Computed values

| crystal | system | theory | remark | result |
|---|---|---|---|---|
| amorphous In-Zn oxide (In:Zn = 2:1) | O atom (bonded to 3 In at 2.08 to 2.18 Å), defect-free, quenched sample 4 | r²SCAN | such values missed their lab check; a learned potential made the glass | NQCC C_Q for ¹⁷O 4.49 MHz; electric field gradient asymmetry parameter 0.30 |
| gallium zinc oxide (amorphous, 1 Ga per 5 Zn) | O atom (bonded to 4 Zn; 3.01 Å from the defect) at interstitial H (charge -1; as a hydroxyl; nearest metals Zn at 2.2 Å, Zn at 2.3 Å, Zn at 2.3 Å, Zn at 2.4 Å and Zn at 2.5 Å) | r²SCAN | such values missed their lab check; a learned potential made the glass; it may ionize in a larger cell; metals trap two of the electrons, and in HSE06 such forms are almost never as stable as charge +1 | NQCC C_Q for ¹⁷O 1.55 MHz; electric field gradient asymmetry parameter 0.27 |
| amorphous indium gallium zinc oxide with an atomic ratio of In:Ga:Zn = 1:4:1 | O atom (bonded to 1 In, 2 Ga and 1 Zn; to 1 In, 1 Ga and 1 Zn without the defect; 3.44 Å from the defect) at an O vacancy holding one H (charge -1; as H on metal; the missing O was bonded to 2 Ga; nearest metals Ga at 1.9 Å, Ga at 2.3 Å, Zn at 2.6 Å, Ga at 2.9 Å and Zn at 3.0 Å) | LAK on r2SCAN geometries | such values missed their lab check; a learned potential made the glass; metals trap two of the electrons, and in HSE06 such forms are almost never as stable as charge +1 | NQCC C_Q for ¹⁷O 1.48 MHz |
| indium gallium oxide (amorphous, 2 In per 1 Ga) | O atom (bonded to 3 In and 1 Ga; 3.02 Å from the defect) at an O vacancy holding one H (charge -1; as H on metal; the missing O was bonded to 2 In and 1 Ga; nearest metals Ga at 1.6 Å, In at 1.9 Å, In at 2.4 Å, In at 3.1 Å and Ga at 3.1 Å) | LAK on r2SCAN geometries | such values missed their lab check; a learned potential made the glass; metals trap two of the electrons, and in HSE06 such forms are almost never as stable as charge +1 | NQCC C_Q for ¹⁷O -2.85 MHz |
| amorphous indium gallium zinc oxide with an atomic ratio of In:Ga:Zn = 4:2:3 | O atom (bonded to 2 In and 1 Ga; 3.09 Å from the defect) at an O vacancy holding one H (charge -1; as H on metal; the missing O was bonded to 2 In and 1 Ga; nearest metals In at 1.8 Å, In at 1.8 Å, Ga at 2.1 Å, In at 3.1 Å and Ga at 3.2 Å) | HSE06 on r2SCAN geometries | such values missed their lab check; a learned potential made the glass; it may ionize in a larger cell; metals trap two of the electrons, and in HSE06 such forms are almost never as stable as charge +1 | NQCC C_Q for ¹⁷O 5.37 MHz |
| indium gallium oxide (amorphous, 1 In per 2 Ga) | O atom (bonded to 1 In and 2 Ga at 1.84 to 2.30 Å), undefected host, quenched structure no. 6 | r²SCAN | such values missed their lab check; a learned potential made the glass | NQCC C_Q for ¹⁷O 4.60 MHz; electric field gradient asymmetry parameter 0.58 |
| amorphous In-Ga-Zn oxide (In:Ga:Zn = 2:3:1) | O atom (bonded to 2 In, 1 Ga and 1 Zn; 2.98 Å from the defect) at an O vacancy holding one H (charge -1; as H on metal; the missing O was bonded to 2 In, 1 Ga and 1 Zn; nearest metals In at 2.1 Å, Zn at 2.1 Å, Ga at 2.3 Å, In at 2.9 Å and Ga at 3.4 Å) | HSE06 on r2SCAN geometries | such values missed their lab check; a learned potential made the glass; it may ionize in a larger cell; metals trap two of the electrons, and in HSE06 such forms are almost never as stable as charge +1 | NQCC C_Q for ¹⁷O 5.34 MHz |
| amorphous Ga-Zn oxide (Ga:Zn = 1:2) | O atom (bonded to 1 Ga and 2 Zn; to 1 Ga and 3 Zn without the defect; 1.45 Å from the defect) at interstitial H (charge -1; as a hydroxyl; nearest metals Zn at 2.2 Å, Zn at 2.4 Å, Zn at 2.5 Å, Zn at 2.6 Å and Zn at 2.7 Å) | LAK on r2SCAN geometries | such values missed their lab check; a learned potential made the glass; metals trap two of the electrons, and in HSE06 such forms are almost never as stable as charge +1; includes a lasting rearrangement of the glass | NQCC C_Q for ¹⁷O -3.73 MHz |
| indium zinc oxide (amorphous, 1 In per 3 Zn) | O atom (bonded to 4 Zn; 2.73 Å from the defect) at an O vacancy with one H 3.0 Å away (charge -1; as H on metal; the missing O was bonded to 1 In and 3 Zn; the metals nearest to the vacant site are Zn at 1.4 Å, Zn at 1.5 Å, In at 2.1 Å, Zn at 2.5 Å and Zn at 3.2 Å) | LAK on r2SCAN geometries | such values missed their lab check; a learned potential made the glass; it may ionize in a larger cell; metals trap two of the electrons, and in HSE06 such forms are almost never as stable as charge +1 | NQCC C_Q for ¹⁷O 2.81 MHz |
| amorphous indium gallium zinc oxide with an atomic ratio of In:Ga:Zn = 2:1:2 | O atom (bonded to 3 In and 1 Zn; 3.79 Å from the defect) at an O vacancy holding one H (charge +1; as H on metal; the missing O was bonded to 2 Ga and 1 Zn; nearest metals Ga at 1.7 Å, Zn at 2.1 Å, Ga at 2.8 Å, Zn at 2.9 Å and In at 3.4 Å) | LAK on r2SCAN geometries | such values missed their lab check; a learned potential made the glass; includes a lasting rearrangement of the glass | NQCC C_Q for ¹⁷O -2.05 MHz |
| amorphous In-Ga-Zn oxide (In:Ga:Zn = 5:1:3) | O atom (bonded to 4 In; 3.27 Å from the defect) at interstitial H (charge -1; as H on metal; nearest metals Zn at 1.7 Å, Zn at 1.9 Å, In at 2.3 Å, Ga at 2.4 Å and Zn at 3.1 Å) | r²SCAN | such values missed their lab check; a learned potential made the glass; usually not the lowest form at this charge | NQCC C_Q for ¹⁷O 2.40 MHz; electric field gradient asymmetry parameter 0.33 |
| indium zinc oxide (amorphous, 5 In per 1 Zn) | O atom (bonded to 4 In at 2.10 to 2.28 Å), undefected host, quenched structure no. 6 | r²SCAN | such values missed their lab check; a learned potential made the glass | NQCC C_Q for ¹⁷O 3.86 MHz; electric field gradient asymmetry parameter 0.24 |
| indium gallium oxide (amorphous, 1 In per 1 Ga) | O atom (bonded to 2 In and 1 Ga at 1.87 to 2.13 Å), undefected host, quenched structure no. 7 | HSE06 on r2SCAN geometries | such values missed their lab check; a learned potential made the glass | NQCC C_Q for ¹⁷O 4.56 MHz |
| amorphous indium gallium zinc oxide with an atomic ratio of In:Ga:Zn = 2:1:1 | O atom (bonded to 3 In and 1 Ga; 3.38 Å from the defect) at an O vacancy holding one H (charge -1; as H on metal; the missing O was bonded to 3 In and 1 Zn; nearest metals Zn at 1.7 Å, In at 1.9 Å, In at 2.0 Å, In at 2.4 Å and Ga at 3.7 Å) | r²SCAN | such values missed their lab check; a learned potential made the glass; it may ionize in a larger cell; metals trap two of the electrons, and in HSE06 such forms are almost never as stable as charge +1 | NQCC C_Q for ¹⁷O -2.09 MHz; electric field gradient asymmetry parameter 0.30 |
| amorphous Ga2O3 | O atom (bonded to 3 Ga at 1.88 to 1.95 Å), defect-free, quenched sample 8 | r²SCAN | such values missed their lab check; a learned potential made the glass | NQCC C_Q for ¹⁷O 4.84 MHz; electric field gradient asymmetry parameter 0.23 |
| indium gallium oxide (amorphous, 1 In per 5 Ga) | O atom (bonded to 1 In and 2 Ga; 3.92 Å from the defect) at an O vacancy (charge +2; the missing O was bonded to 3 Ga; nearest metals Ga at 2.2 Å, Ga at 2.6 Å, Ga at 2.9 Å, Ga at 3.1 Å and Ga at 3.1 Å) | HSE06 on r2SCAN geometries | such values missed their lab check; a learned potential made the glass | NQCC C_Q for ¹⁷O 6.59 MHz |
| gallium zinc oxide (amorphous, 2 Ga per 1 Zn) | O atom (bonded to 3 Ga; 3.33 Å from the defect) at interstitial H (charge +1; as a hydroxyl; nearest metals Ga at 2.3 Å, Ga at 2.5 Å, Ga at 2.5 Å, Ga at 2.7 Å and Zn at 2.8 Å) | HSE06 on r2SCAN geometries | such values missed their lab check; a learned potential made the glass; includes a lasting rearrangement of the glass | NQCC C_Q for ¹⁷O 5.80 MHz |
| amorphous indium gallium zinc oxide with an atomic ratio of In:Ga:Zn = 5:1:6 | O atom (bonded to 1 In and 3 Zn; 2.61 Å from the defect) at an O vacancy holding two H (charge +2; as one H on metal and a hydroxyl; the missing O was bonded to 2 In and 1 Ga; nearest metals Ga at 1.8 Å, In at 2.3 Å, In at 2.4 Å, Zn at 3.4 Å and Zn at 3.7 Å) | r²SCAN | such values missed their lab check; a learned potential made the glass; the sign means little, as η is near 1 | NQCC C_Q for ¹⁷O 3.97 MHz; electric field gradient asymmetry parameter 0.92 |
| gallium zinc oxide (amorphous, 1 Ga per 1 Zn) | O atom (bonded to 2 Ga and 2 Zn; 2.84 Å from the defect) at an O vacancy holding two H (charge 0; as two H on metals; the missing O was bonded to 1 Ga and 2 Zn; nearest metals Ga at 1.8 Å, Zn at 2.0 Å, Zn at 2.1 Å, Zn at 2.8 Å and Zn at 3.7 Å) | LAK on r2SCAN geometries | such values missed their lab check; a learned potential made the glass | NQCC C_Q for ¹⁷O 2.93 MHz |
| indium zinc oxide (amorphous, 1 In per 1 Zn) | O atom (bonded to 4 In; 3.15 Å from the defect) at interstitial H (charge -1; as H on metal; nearest metals In at 1.9 Å, In at 2.0 Å, In at 2.6 Å, In at 3.2 Å and In at 3.5 Å) | HSE06 on r2SCAN geometries | such values missed their lab check; a learned potential made the glass; usually not the lowest form at this charge | NQCC C_Q for ¹⁷O -2.09 MHz |
| amorphous Ga-Zn oxide (Ga:Zn = 5:1) | O atom (bonded to 2 Ga and 1 Zn; 2.95 Å from the defect) at an O vacancy holding two H (charge 0; as two H on metals; the missing O was bonded to 3 Ga; nearest metals Ga at 1.8 Å, Ga at 2.1 Å, Ga at 2.2 Å, Ga at 3.1 Å and Zn at 3.4 Å) | LAK on r2SCAN geometries | such values missed their lab check; a learned potential made the glass | NQCC C_Q for ¹⁷O 5.74 MHz |
| amorphous In-Ga-Zn oxide (In:Ga:Zn = 1:1:4) | O atom (bonded to 2 Ga and 1 Zn; 2.97 Å from the defect) at an O vacancy with one H 2.1 Å away (charge -1; as H on metal; the missing O was bonded to 1 Ga and 2 Zn; the metals nearest to the vacant site are Ga at 1.5 Å, Zn at 1.6 Å, Zn at 1.9 Å, Ga at 3.3 Å and Zn at 3.4 Å) | r²SCAN | such values missed their lab check; a learned potential made the glass; it may ionize in a larger cell; metals trap two of the electrons, and in HSE06 such forms are almost never as stable as charge +1 | NQCC C_Q for ¹⁷O 4.53 MHz; electric field gradient asymmetry parameter 0.39 |
| amorphous indium gallium zinc oxide with an atomic ratio of In:Ga:Zn = 3:2:1 | O atom (bonded to 2 In, 1 Ga and 1 Zn; 2.15 Å from the defect) at an O vacancy (charge 0; the missing O was bonded to 1 In, 1 Ga and 1 Zn; nearest metals Zn at 2.1 Å, In at 2.3 Å, Ga at 2.5 Å, Ga at 2.6 Å and Zn at 3.2 Å) | r²SCAN | such values missed their lab check; a learned potential made the glass | NQCC C_Q for ¹⁷O 1.91 MHz; electric field gradient asymmetry parameter 0.86 |
| amorphous indium gallium zinc oxide with an atomic ratio of In:Ga:Zn = 2:1:3 | O atom (bonded to 1 In, 1 Ga and 1 Zn; 2.93 Å from the defect) at interstitial H (charge -1; as a hydroxyl; nearest metals Zn at 2.5 Å, Zn at 2.6 Å, In at 2.8 Å, Ga at 3.0 Å and In at 3.2 Å) | LAK on r2SCAN geometries | such values missed their lab check; a learned potential made the glass; it may ionize in a larger cell; metals trap two of the electrons, and in HSE06 such forms are almost never as stable as charge +1; includes a lasting rearrangement of the glass | NQCC C_Q for ¹⁷O 4.36 MHz |